First-principles data

Compound	Symmetry	System	Theory	Result
monoclinic AgCuO<sub>2</sub>	P2<sub>1</sub>/c	(010) facet, film thickness 4.9 Å	PBEsol+DMFT	largest lasting moment of a d shell in the paramagnet 0.489 μB; largest instantaneous moment of a d shell 0.867 μB; mass enhancement of the quasiparticles 2.417
cubic Mo<sub>2</sub>NbV	Fm-3m	-	r²SCAN+SOC	density of states within about 0.2 eV of the Fermi level 0.651 states/eV per atom; mean Fermi velocity 6.798 10⁵ m/s